First-principles data

We ran LDA on Ba2RuNbO6 (P4/mmm) (+1.5% biaxial strain in the (110) plane) and found that its density of states within about 0.2 eV of the Fermi level is 0.400 states/eV per atom, its spin polarisation near the Fermi level is -4.04 %, its largest spin moment on one atom is 0.439 μB, its energy relative to the unstrained cell is 5.996 meV/atom and its mean in-plane stress, positive in tension is 5.190 GPa.
When Rh (Fm-3m) (at 3 GPa) is calculated with r2SCAN, the density of states within about 0.2 eV of the Fermi level is 1.184 states/eV per atom and the mean Fermi velocity is 6.631 10⁵ m/s.
We ran PBE on zinc-blende VN (F-43m) (remark: not the ground state) and found that its density of states within about 0.2 eV of the Fermi level is 1.129 states/eV per atom, its mean Fermi velocity is 2.462 10⁵ m/s, its spin polarisation near the Fermi level is 50.38 % and its energy relative to the WC type structure is 324.6 meV/atom.
When RhHf₂ (I4/mcm, no. 140) is calculated with BLYP, the density of states within about 0.2 eV of the Fermi level is 1.295 states/eV per atom.
When NbLi₃As₂Cl₂ (Fmm2, no. 42) (at 3 GPa) is calculated with PBEsol (remark: doubtful), the density of states within about 0.2 eV of the Fermi level is 0.361 states/eV per atom.
When WN (P6₃mc, no. 186) (+2% biaxial strain parallel to (0001)) is calculated with LDA, the density of states within about 0.2 eV of the Fermi level is 0.731 states/eV per atom and the mean Fermi velocity is 3.663 10⁵ m/s.
When AuInO (P4/mmm, no. 123) is calculated with PBEsol, the density of states within about 0.2 eV of the Fermi level is 0.344 states/eV per atom.
When cubic antiperovskite MgCNi₃ (uniaxial ε_[001] = +1.6%, ε⊥ = 0) is calculated with LAK, the density of states within about 0.2 eV of the Fermi level is 0.880 states/eV per atom.
When a freestanding sheet of ordered W₀.₅Mo₀.₅Te₂ is calculated with r2SCAN (remark: doubtful), the density of states within about 0.2 eV of the Fermi level is 0.150 states/eV per atom.
When ReRh (P4/mmm) is calculated with r2SCAN, the density of states within about 0.2 eV of the Fermi level is 0.884 states/eV per atom and the mean Fermi velocity is 5.217 10⁵ m/s.
When ZrSiGe₂ (P3m1, no. 156) is calculated with optB88-vdW, the density of states within about 0.2 eV of the Fermi level is 0.473 states/eV per atom.
When HfTa2C2Si (P-3m1) is calculated with PBE, the density of states within about 0.2 eV of the Fermi level is 0.576 states/eV per atom.
We ran PBEsol on Ni₂LuSi₂ (I4/mmm, no. 139) and found that its density of states within about 0.2 eV of the Fermi level is 0.589 states/eV per atom, its Drude plasma energy (mean over directions) is 5.183 eV, its Drude plasma energy (in the basal plane) is 4.615 eV, its Drude plasma energy (along c) is 6.165 eV, its resistivity times mean free path, ρλ (mean over directions) is 9.322 10⁻¹⁶ Ω m² and its resistivity times mean free path, ρλ (in the basal plane) is 11.40 10⁻¹⁶ Ω m².
When AlRu₄NbTi₂ (R3̄m, no. 166) ((112̄0) in-plane biaxial strain of +1.6%, no out-of-plane cell relaxation) is calculated with PBE, the density of states within about 0.2 eV of the Fermi level is 0.170 states/eV per atom, the energy relative to the unstrained cell is 10.32 meV/atom and the mean in-plane stress, positive in tension is 7.447 GPa.
When a freestanding sheet of SnVS₂Se₂ (constrained to the TaSnS₂Se₂ lattice) is calculated with PBE, the density of states within about 0.2 eV of the Fermi level is 0.576 states/eV per atom, the spin polarisation near the Fermi level is 64.56 % and the largest spin moment on one atom is 0.874 μB.
We ran r2SCAN on CrTiCN (R3m, no. 160) (constrained to the TiWCN lattice) and found that its density of states within about 0.2 eV of the Fermi level is 0.340 states/eV per atom, its mean Fermi velocity is 3.381 10⁵ m/s, its spin polarisation near the Fermi level is 53.45 % and its largest spin moment on one atom is 2.349 μB.
When a freestanding sheet of WSn₃S₄Se₄ (constrained to the Mo₃WS₄Se₄ lattice) is calculated with PBE, the density of states within about 0.2 eV of the Fermi level is 0.516 states/eV per atom.
We ran PBEsol on RuNb₃N₄ (P3m1, no. 156) ((0001) in-plane biaxial strain of +1.5%, no out-of-plane cell relaxation) and found that its density of states within about 0.2 eV of the Fermi level is 0.454 states/eV per atom, its energy relative to the unstrained cell is 9.526 meV/atom and its mean in-plane stress, positive in tension is 9.583 GPa.
We ran PBEsol on Mg₄LaSi₃ (P4/mmm, no. 123) and found that its density of states within about 0.2 eV of the Fermi level is 0.313 states/eV per atom.
When GaAlNAs (P3m1) is calculated with PBEsol, the density of states within about 0.2 eV of the Fermi level is 0.104 states/eV per atom.
We ran PBEsol on CrTi₂Hf₂N₅ (Imm2, no. 44) and found that its density of states within about 0.2 eV of the Fermi level is 0.404 states/eV per atom and its spin polarisation near the Fermi level is 0.93 %.
When tetragonal Mo₂B (I4/mcm, no. 140) is calculated with TPSS, the density of states within about 0.2 eV of the Fermi level is 0.701 states/eV per atom.
We ran vdW-DF-cx on NiAs-type MoN (P63/mmc) (+3% uniaxial strain along [11-20], other dimensions held) and found that its density of states within about 0.2 eV of the Fermi level is 0.485 states/eV per atom and its mean Fermi velocity is 6.683 10⁵ m/s.
We ran r2SCAN on WVN₂ (Pmm2, no. 25) (uniaxial ε_[001] = -2.4%, ε⊥ = 0) and found that its density of states within about 0.2 eV of the Fermi level is 0.450 states/eV per atom, its mean Fermi velocity is 4.174 10⁵ m/s, its energy relative to the unstrained cell is 12.31 meV/atom and its uniaxial stress, positive in tension is -17.52 GPa.
We ran PBE on RuVO₄ (Cmmm, no. 65) ((001) in-plane biaxial strain of +2%, no out-of-plane cell relaxation) and found that its density of states within about 0.2 eV of the Fermi level is 0.629 states/eV per atom, its energy relative to the unstrained cell is 13.47 meV/atom and its mean in-plane stress, positive in tension is 10.35 GPa.
We ran rSCAN on Ni₃Fe₂Mn (P4/mmm, no. 123) (-0.5% biaxial strain parallel to (001)) and found that its density of states within about 0.2 eV of the Fermi level is 0.550 states/eV per atom, its spin polarisation near the Fermi level is -41.73 % and its largest spin moment on one atom is 3.392 μB.
When CsCl-type GaRu is calculated with SCAN, the density of states within about 0.2 eV of the Fermi level is 0.815 states/eV per atom and the mean Fermi velocity is 5.180 10⁵ m/s.
We ran PBE+D3 on CuAu₇ (C2/m, no. 12) (+3% biaxial strain parallel to (100)) (remark: doubtful: the k-mesh, or the interpolation on it, may be too coarse) and found that its density of states within about 0.2 eV of the Fermi level is 0.291 states/eV per atom.
When ZrC (Fm3̄m, no. 225) (constrained to the TaC lattice) is calculated with PBEsol, the density of states within about 0.2 eV of the Fermi level is 0.137 states/eV per atom, the shear modulus (Hill average) is 229.9 GPa, the Young's modulus (Hill average) is 581.7 GPa, the elastic constant C11 is 876.0 GPa, the elastic constant C12 is 181.6 GPa and the elastic constant C44 is 173.4 GPa. As measured, unstrained ZrC (B1, Fm-3m) has a Young's modulus of 400 GPa. As measured, unstrained ZrC (cubic, Fm-3m) has a shear modulus of 170 GPa (293 K, polycrystal average from single-crystal data).
We ran PBE on NbWGeSi3 (Amm2) (+3.6% biaxial strain in the (100) plane) and found that its density of states within about 0.2 eV of the Fermi level is 0.292 states/eV per atom, its energy relative to the unstrained cell is 50.10 meV/atom and its mean in-plane stress, positive in tension is 13.77 GPa.
We ran PBE on VTaSe₅ (Pm, no. 6) (constrained to the TaNbSe₅ lattice) and found that its density of states within about 0.2 eV of the Fermi level is 0.478 states/eV per atom, its spin polarisation near the Fermi level is 53.55 % and its largest spin moment on one atom is 1.677 μB.
We ran LDA on CoNiCu2 (Pmm2) (+1.5% uniaxial strain along [001]) and found that its density of states within about 0.2 eV of the Fermi level is 1.110 states/eV per atom, its mean Fermi velocity is 2.392 10⁵ m/s, its spin polarisation near the Fermi level is -64.41 % and its largest spin moment on one atom is 1.651 μB.